Simulation summary

We ran r2SCAN on Y4MgRuCu2 (R-3m) and found that its mean Bader basin volume (Y) is 17.5 Å³, its mean Bader basin volume (Mg) is 17.3 Å³, its mean Bader basin volume (Ru) is 31.5 Å³ and its mean Bader basin volume (Cu) is 28.8 Å³.
When Pd2GaAl2 (P-3m1) is calculated with r2SCAN, the mean Bader basin volume (Pd) is 24.8 Å³, the mean Bader basin volume (Ga) is 13.8 Å³ and the mean Bader basin volume (Al) is 8.2 Å³.
When SrAg2Zn4 (I4/mmm) is calculated with r2SCAN, the mean Bader basin volume (Sr) is 18.0 Å³, the mean Bader basin volume (Ag) is 20.1 Å³ and the mean Bader basin volume (Zn) is 17.4 Å³.
When Sc4AuSbO (Cmcm) is calculated with r2SCAN, the mean Bader basin volume (Sc) is 11.8 Å³, the mean Bader basin volume (Au) is 37.7 Å³, the mean Bader basin volume (Sb) is 38.2 Å³ and the mean Bader basin volume (O) is 12.2 Å³.
When SrAgAl2 (R3m) is calculated with r2SCAN, the mean Bader basin volume (Sr) is 22.1 Å³, the mean Bader basin volume (Ag) is 32.4 Å³ and the mean Bader basin volume (Al) is 22.6 Å³.
When C16H36Ag2N8O8 (P-1) is calculated with r2SCAN+rVV10, the mean Bader basin volume (Ag) is 19.9 Å³, the mean Bader basin volume (C) is 6.7 Å³, the mean Bader basin volume (O) is 17.6 Å³, the mean Bader basin volume (N) is 10.2 Å³ and the mean Bader basin volume (H) is 5.2 Å³.
When BaIn2Br6 (R3) is calculated with r2SCAN+rVV10, the mean Bader basin volume (Ba) is 29.2 Å³, the mean Bader basin volume (In) is 22.7 Å³ and the mean Bader basin volume (Br) is 35.1 Å³.
We ran r2SCAN on In2Si2O7 (Fd-3m) and found that its mean Bader basin volume (In) is 10.9 Å³, its mean Bader basin volume (Si) is 2.6 Å³ and its mean Bader basin volume (O) is 11.1 Å³.